| Formula | Space group | Case | Functional | Result | experiment |
|---|---|---|---|---|---|
| intermetallic VAl | #65 | - | r2SCAN-L | average DOS within approximately ±0.2 eV of the Fermi level 0.627 states/eV per atom; average Fermi velocity 3.758 10⁵ m/s | - |
| intermetallic Pt₃Ag₂Cu | #164 | - | PBEsol | in-plane ρ0 × λ (⊥ c) 7.205 10⁻¹⁶ Ω m²; out-of-plane (c-axis) ρλ product 15.09 10⁻¹⁶ Ω m²; Poisson's ratio νH in the Hill approximation 0.344; aggregate compressional wave velocity VP 4.345 km s⁻¹; transverse acoustic velocity vT in polycrystalline form 2.119 km s⁻¹; Debye temperature derived from elastic moduli 288.1 K | - |
| silicon sesquitelluride (Si₂Te₃) | #162 | - | r2SCAN+rVV10 | V/N 28.2 Å3/atom | - |
| NaCl-type indium(II) telluride | - | +4.5% shear strain between [001] and [110] | r2SCAN | average DOS within approximately ±0.2 eV of the Fermi level 0.476 states/eV per atom; average Fermi velocity 9.446 10⁵ m/s; E_strained − E_unstrained 3.064 meV per atom; shear stress σs 0.720 GPa | - |
| intermetallic Nb₃Mo₃Pt₂ | #155 | - | PBEsol | lowest ω_opt(Γ) (< 0 if imaginary) 77.53 cm⁻¹ | - |
| zinc-blende GaN | F-43m | - | PBEsol+D3(BJ) | static relative permittivity 10.3 | static permittivity 9.4 (zincblende, 300 K) |
| intermetallic Nb₆InSn | #200 | -2% uniaxial strain along [001] | HSE06 | calculated band gap 0.00 eV | - |
| barium copper phosphide (BaCuP) | #194 | - | HSE06 | average DOS within approximately ±0.2 eV of the Fermi level 0.025 states/eV per atom | - |